Simulation summary

crystal, case, functional, shortest carbon-iridium distance [Å], QTAIM (Bader) atomic charge of the C solute [e], Voronoi volume of the C solute [Å³]
interstitial C at the Σ27 35.4° asymmetric GB (1 -4 1)/(-11 -4 5) in fcc Ir, "site ranked 1 of 148 from the most stable by a learned potential, 1.06 solute atoms per nm²", r2SCAN, 1.94, -0.51, 12.5